Ni (Fm-3m), (110) surface, 8.7 Å film; DFT (PBE); workfunction 4.55 eV [experiment: work function = 5.04 eV (fcc, single crystal, (110) face, photoemission)]